HSE06 with spin-orbit coupling run on AuNa2Sb (No. 63) finished: excess of the least direct gap over the band gap by HSE06 with spin-orbit coupling = 0.06 eV, narrowing of HSE06's band gap by spin-orbit coupling = 0.12 eV
HSE06 with spin-orbit coupling run on La2SeS2 (No. 62) finished: excess of the least direct gap over the band gap by HSE06 with spin-orbit coupling = 0.00 eV, narrowing of HSE06's band gap by spin-orbit coupling = 0.07 eV
HSE06 with spin-orbit coupling run on CuSi4P3 (No. 25) finished: excess of the least direct gap over the band gap by HSE06 with spin-orbit coupling = 0.05 eV, narrowing of HSE06's band gap by spin-orbit coupling = 0.00 eV
HSE06 with spin-orbit coupling run on CsCuCl2 (I4/mcm) finished: excess of the least direct gap over the band gap by HSE06 with spin-orbit coupling = 0.34 eV, narrowing of HSE06's band gap by spin-orbit coupling = 0.01 eV
HSE06 with spin-orbit coupling run on LuSCl (No. 59) finished: excess of the least direct gap over the band gap by HSE06 with spin-orbit coupling = 0.00 eV, narrowing of HSE06's band gap by spin-orbit coupling = 0.04 eV
HSE06 with spin-orbit coupling run on AlSrGeH (No. 156) finished: excess of the least direct gap over the band gap by HSE06 with spin-orbit coupling = 0.40 eV, narrowing of HSE06's band gap by spin-orbit coupling = 0.07 eV
HSE06 with spin-orbit coupling run on PtKCsP2 (No. 63) finished: excess of the least direct gap over the band gap by HSE06 with spin-orbit coupling = 0.09 eV, narrowing of HSE06's band gap by spin-orbit coupling = 0.03 eV
HSE06 with spin-orbit coupling run on SnCoNb half-Heusler finished: excess of the least direct gap over the band gap by HSE06 with spin-orbit coupling = 0.12 eV, narrowing of HSE06's band gap by spin-orbit coupling = 0.03 eV
HSE06 with spin-orbit coupling run on SrLiN (No. 131) finished: excess of the least direct gap over the band gap by HSE06 with spin-orbit coupling = 0.59 eV, narrowing of HSE06's band gap by spin-orbit coupling = 0.00 eV
HSE06 with spin-orbit coupling run on La2PbS4 (No. 122) finished: excess of the least direct gap over the band gap by HSE06 with spin-orbit coupling = 0.27 eV, narrowing of HSE06's band gap by spin-orbit coupling = 0.25 eV
HSE06 with spin-orbit coupling run on ordered Hg0.5Cd0.5S (No. 115) finished: excess of the least direct gap over the band gap by HSE06 with spin-orbit coupling = 0.00 eV, narrowing of HSE06's band gap by spin-orbit coupling = 0.01 eV
HSE06 with spin-orbit coupling run on LiAgSnTe2 (P4/nmm) finished: excess of the least direct gap over the band gap by HSE06 with spin-orbit coupling = 0.03 eV, narrowing of HSE06's band gap by spin-orbit coupling = 0.12 eV
HSE06 with spin-orbit coupling run on BiCl3 (P21/c) finished: excess of the least direct gap over the band gap by HSE06 with spin-orbit coupling = 0.17 eV, narrowing of HSE06's band gap by spin-orbit coupling = 0.69 eV
HSE06 with spin-orbit coupling run on Cd2CaS3 (No. 164) finished: excess of the least direct gap over the band gap by HSE06 with spin-orbit coupling = 0.25 eV, narrowing of HSE06's band gap by spin-orbit coupling = 0.02 eV
HSE06 with spin-orbit coupling run on LaLi3Sb2 (No. 164) finished: excess of the least direct gap over the band gap by HSE06 with spin-orbit coupling = 0.72 eV, narrowing of HSE06's band gap by spin-orbit coupling = 0.17 eV
HSE06 with spin-orbit coupling run on BiLuO3 (No. 11) finished: excess of the least direct gap over the band gap by HSE06 with spin-orbit coupling = 0.07 eV, narrowing of HSE06's band gap by spin-orbit coupling = 0.35 eV